1. β-Si3N4, Al-Si pair (AlSi–SiN), N site, CN = 3 (Si), d_avg = 1.73 Å, M = 1 μB (q = +3), 0 μB (q = +2), metastable at q = +2: HSE (remark: one charge is never the lowest (negative U); such values missed their lab check) emission linewidth at 0 K for electron capture by the +3 charge state 0.66 eV
2. zinc-blende SiC, F substitutional on C (FC), N↑ − N↓ equivalent to 0 μB at q = +3 and 1 μB at q = +2: HISS (remark: such values missed their lab check) emission linewidth at 0 K for electron capture by the +3 charge state 0.28 eV, full width at half maximum of the emission band at 0 K for hole capture at charge +2 0.32 eV
3. m-HfO2, Ti-H pair (Ti(Hf)–H(i)), total magnetization (μB): 0 for q = +1, 1 for q = 0, metastable minimum for q = +1: HSE (remark: such values missed their lab check) emission linewidth at 0 K for electron capture by the +1 charge state 0.58 eV
4. hexagonal La2O3 [#164], Si substitutional on La (SiLa), N↑ − N↓ equivalent to 0 μB at q = +1 and 1 μB at q = 0: r²SCAN (remark: one charge is never the lowest (negative U); depends on the cell's size; the host also self-traps holes; such values missed their lab check) full width at half maximum of the emission band at 0 K for hole capture at charge 0 0.45 eV